Computed values

HSE gives GeBPO₆ (P1) a theoretical smallest direct band-gap energy Eg,dir of 6.83 eV and a theoretical density of 3.54 g cm⁻³.
r²SCAN+U+rVV10 gives MoCl₂ (I4/mmm) a formation energy from the elements of -0.9 eV/atom. Experimentally, MoCl2 (Cmce) has a formation enthalpy of -67.4 kcal/mol (298 K).
r²SCAN gives Cs₂O₃(ClO₄) (Amm2) a formation energy from the elements of -0.7 eV/atom.
r²SCAN+rVV10 with independent particles and HSE06's gap predicts that Cs₂CuAuSe₆ (C2) (gap: HSE06, wavelength: 589, thickness: 500) has a high-frequency dielectric constant ε∞ in the independent-particle approximation of 7.62.